First-principles data

Formula, Space group, Functional, Result
trigonal Sr2CN2F2, P-3m1, DFT-PBEsol, elastic stiffness coefficient c33 124.1 GPa; elastic stiffness coefficient c44 7.94 GPa; Hill-averaged Poisson ratio 0.383; isotropic aggregate V_P 4.983 km/s; polycrystalline transverse sound velocity 2.173 km/s; Θ_D (elastic) 286.5 K
Ti4AgInN2, P-6m2, DFT-PBEsol, elastic stiffness coefficient c33 270.5 GPa; elastic stiffness coefficient c44 57.46 GPa; Hill-averaged Poisson ratio 0.280; isotropic aggregate V_P 6.164 km/s; polycrystalline transverse sound velocity 3.408 km/s; Θ_D (elastic) 473.5 K
tetragonal AlInCuLiTe4, I-4, DFT-PBEsol, elastic stiffness coefficient c33 56.65 GPa; elastic stiffness coefficient c44 19.49 GPa; highest Gamma-point phonon wavenumber of the calculated cell 369.3 cm-1; formation energy referenced to the I-4 phases of Cu2InAlTe4 and Li2InAlTe4 9.177 meV/atom; Hill-averaged Poisson ratio 0.320; isotropic aggregate V_P 3.449 km/s
Zr5C, R-3m, DFT-r2SCAN, elastic stiffness coefficient c33 179.9 GPa; elastic stiffness coefficient c44 23.87 GPa; Hill-averaged Poisson ratio 0.318; isotropic aggregate V_P 5.012 km/s; polycrystalline transverse sound velocity 2.590 km/s; Θ_D (elastic) 315.3 K
tetragonal PdAgSrSi2, I-4m2, DFT-PBEsol, "elastic stiffness coefficient c33 163.0 GPa; elastic stiffness coefficient c44 55.90 GPa; free-carrier plasma energy averaged over all directions 5.304 eV; in-plane Drude plasma frequency 4.842 eV; free-carrier plasma energy in the c direction 6.124 eV; bulk resistivity × MFP, directional mean 12.47 10⁻¹⁶ Ω m²"
hexagonal Ni3Pd3GeSi2, P-6, DFT-PBEsol, elastic stiffness coefficient c33 233.7 GPa; elastic stiffness coefficient c44 105.7 GPa; Hill-averaged Poisson ratio 0.354; isotropic aggregate V_P 5.615 km/s; polycrystalline transverse sound velocity 2.670 km/s; Θ_D (elastic) 384.4 K
tetragonal Cu2BeGeSe4, I-42m, DFT-PBEsol, elastic stiffness coefficient c33 105.5 GPa; elastic stiffness coefficient c44 44.61 GPa; Hill-averaged Poisson ratio 0.306; isotropic aggregate V_P 4.609 km/s; polycrystalline transverse sound velocity 2.434 km/s; Θ_D (elastic) 298.7 K
tetragonal Be2CaN2, I4/mcm, DFT-r2SCAN, elastic stiffness coefficient c33 134.1 GPa; elastic stiffness coefficient c44 46.53 GPa; Hill-averaged Poisson ratio 0.251; isotropic aggregate V_P 8.915 km/s; polycrystalline transverse sound velocity 5.138 km/s; Θ_D (elastic) 775.1 K
Ta4GaInC2, P-6m2, DFT-PBEsol, elastic stiffness coefficient c33 318.6 GPa; elastic stiffness coefficient c44 137.9 GPa; Hill-averaged Poisson ratio 0.255; isotropic aggregate V_P 5.202 km/s; polycrystalline transverse sound velocity 2.985 km/s; Θ_D (elastic) 403.6 K
trigonal potassium hexafluorobismuthate(V) (KBiF6), P312, DFT-PBEsol, elastic stiffness coefficient c33 21.19 GPa; elastic stiffness coefficient c44 10.67 GPa; Hill-averaged Poisson ratio 0.331; isotropic aggregate V_P 1.966 km/s; polycrystalline transverse sound velocity 0.988 km/s; Θ_D (elastic) 120.1 K
hexagonal RhNiY, P-6m2, BEEF-vdW, elastic stiffness coefficient c33 126.8 GPa; elastic stiffness coefficient c44 39.54 GPa; Hill-averaged Poisson ratio 0.336; isotropic aggregate V_P 4.682 km/s; polycrystalline transverse sound velocity 2.325 km/s; Θ_D (elastic) 292.9 K
MoCuAl4, I4/mmm, DFT-PBEsol, "elastic stiffness coefficient c33 284.7 GPa; elastic stiffness coefficient c44 76.63 GPa; free-carrier plasma energy averaged over all directions 4.279 eV; in-plane Drude plasma frequency 4.101 eV; free-carrier plasma energy in the c direction 4.614 eV; bulk resistivity × MFP, directional mean 23.85 10⁻¹⁶ Ω m²"
Cd2Zn5STe6, R3m, DFT-PBEsol, elastic stiffness coefficient c33 92.98 GPa; elastic stiffness coefficient c44 17.11 GPa; Hill-averaged Poisson ratio 0.321; isotropic aggregate V_P 3.642 km/s; polycrystalline transverse sound velocity 1.870 km/s; Θ_D (elastic) 204.6 K
tetragonal IrLiTl2Cl6, I4/m, DFT-r2SCAN, elastic stiffness coefficient c33 32.23 GPa; elastic stiffness coefficient c44 8.79 GPa; Hill-averaged Poisson ratio 0.367; isotropic aggregate V_P 2.707 km/s; polycrystalline transverse sound velocity 1.241 km/s; Θ_D (elastic) 144.7 K
V2CSn MAX phase, P63/mmc, HISS, elastic stiffness coefficient c33 281.8 GPa; elastic stiffness coefficient c44 95.53 GPa; Hill-averaged Poisson ratio 0.237; isotropic aggregate V_P 5.551 km/s; polycrystalline transverse sound velocity 3.259 km/s; Θ_D (elastic) 456.2 K
BaAg2Ga2, I4/mmm, DFT-PBEsol, elastic stiffness coefficient c33 83.59 GPa; elastic stiffness coefficient c44 21.92 GPa; Hill-averaged Poisson ratio 0.346; isotropic aggregate V_P 3.468 km/s; polycrystalline transverse sound velocity 1.684 km/s; Θ_D (elastic) 199.3 K
trigonal AuNbTi, P-3m1, DFT-PBEsol, "elastic stiffness coefficient c33 279.7 GPa; elastic stiffness coefficient c44 61.67 GPa; free-carrier plasma energy averaged over all directions 2.676 eV; in-plane Drude plasma frequency 2.605 eV; free-carrier plasma energy in the c direction 2.812 eV; bulk resistivity × MFP, directional mean 17.27 10⁻¹⁶ Ω m²"
tetragonal SnAl6ZnN8, P-42m, DFT-PBEsol, elastic stiffness coefficient c33 246.5 GPa; elastic stiffness coefficient c44 147.0 GPa; Hill-averaged Poisson ratio 0.271; isotropic aggregate V_P 8.660 km/s; polycrystalline transverse sound velocity 4.852 km/s; Θ_D (elastic) 719.3 K
tetragonal RuBaAs, P4/nmm, DFT-PBEsol, elastic stiffness coefficient c33 25.82 GPa; elastic stiffness coefficient c44 7.01 GPa; Hill-averaged Poisson ratio 0.231
tetragonal Al2Pt5La, I4/mmm, DFT-PBEsol, elastic stiffness coefficient c33 228.4 GPa; elastic stiffness coefficient c44 59.74 GPa; Hill-averaged Poisson ratio 0.367; isotropic aggregate V_P 4.048 km/s; polycrystalline transverse sound velocity 1.856 km/s; Θ_D (elastic) 245.7 K
Mg2Rh4ZnSi, P4/mmm, DFT-PBEsol, elastic stiffness coefficient c33 274.2 GPa; elastic stiffness coefficient c44 95.34 GPa; Hill-averaged Poisson ratio 0.285; isotropic aggregate V_P 5.905 km/s; polycrystalline transverse sound velocity 3.239 km/s; Θ_D (elastic) 452.6 K
WCo2Ni, P4/mmm, DFT-PBEsol, elastic stiffness coefficient c33 436.9 GPa; elastic stiffness coefficient c44 187.5 GPa; Hill-averaged Poisson ratio 0.284; isotropic aggregate V_P 6.123 km/s; polycrystalline transverse sound velocity 3.364 km/s; Θ_D (elastic) 497.6 K
tetragonal Na2KPO4, I-42m, DFT-PBEsol, elastic stiffness coefficient c33 48.82 GPa; elastic stiffness coefficient c44 29.53 GPa; Hill-averaged Poisson ratio 0.292; isotropic aggregate V_P 5.485 km/s; polycrystalline transverse sound velocity 2.975 km/s; Θ_D (elastic) 410.6 K
tetragonal Ga3RuBa, I4mm, DFT-PBEsol, "elastic stiffness coefficient c33 51.83 GPa; elastic stiffness coefficient c44 13.94 GPa; free-carrier plasma energy averaged over all directions 3.074 eV; in-plane Drude plasma frequency 3.090 eV; free-carrier plasma energy in the c direction 3.041 eV; bulk resistivity × MFP, directional mean 21.66 10⁻¹⁶ Ω m²"
hexagonal BiCuSr, P-6m2, DFT-HSE06, elastic stiffness coefficient c33 74.03 GPa; elastic stiffness coefficient c44 18.47 GPa; Hill-averaged Poisson ratio 0.240; isotropic aggregate V_P 3.366 km/s; polycrystalline transverse sound velocity 1.968 km/s; Θ_D (elastic) 212.9 K
tetragonal ZrSnSe4, I-4, DFT-PBEsol, elastic stiffness coefficient c33 26.23 GPa; elastic stiffness coefficient c44 9.28 GPa; Hill-averaged Poisson ratio 0.296; isotropic aggregate V_P 2.116 km/s; polycrystalline transverse sound velocity 1.139 km/s; Θ_D (elastic) 121.3 K
Sc3CoAl3Ge2, P-62m, DFT-PBEsol, elastic stiffness coefficient c33 200.9 GPa; elastic stiffness coefficient c44 107.0 GPa; Hill-averaged Poisson ratio 0.192; isotropic aggregate V_P 6.880 km/s; polycrystalline transverse sound velocity 4.248 km/s; Θ_D (elastic) 548.1 K
tetragonal ZnPbCd2Se4, I-42m, DFT-PBEsol, elastic stiffness coefficient c33 50.23 GPa; elastic stiffness coefficient c44 9.93 GPa; highest Gamma-point phonon wavenumber of the calculated cell 202.3 cm-1; Hill-averaged Poisson ratio 0.427; isotropic aggregate V_P 3.154 km/s; polycrystalline transverse sound velocity 1.127 km/s
tetragonal GaTi2HfB, P4/mmm, DFT-HSE06, elastic stiffness coefficient c33 352.0 GPa; elastic stiffness coefficient c44 82.85 GPa; Hill-averaged Poisson ratio 0.194; isotropic aggregate V_P 6.258 km/s; polycrystalline transverse sound velocity 3.855 km/s; Θ_D (elastic) 500.4 K
tetragonal Au3RhTi4, I4/mmm, DFT-r2SCAN, elastic stiffness coefficient c33 269.3 GPa; elastic stiffness coefficient c44 97.41 GPa; Hill-averaged Poisson ratio 0.339; isotropic aggregate V_P 4.688 km/s; polycrystalline transverse sound velocity 2.314 km/s; Θ_D (elastic) 306.8 K
trigonal Al2VTi5C4, P-3m1, DFT-PBEsol, elastic stiffness coefficient c33 311.4 GPa; elastic stiffness coefficient c44 134.8 GPa; Hill-averaged Poisson ratio 0.185; isotropic aggregate V_P 8.918 km/s; polycrystalline transverse sound velocity 5.544 km/s; Θ_D (elastic) 791.5 K
NbV2C2, R-3m, DFT-PBEsol, elastic stiffness coefficient c33 435.5 GPa; elastic stiffness coefficient c44 103.5 GPa; Hill-averaged Poisson ratio 0.264; isotropic aggregate V_P 8.040 km/s; polycrystalline transverse sound velocity 4.551 km/s; Θ_D (elastic) 679.4 K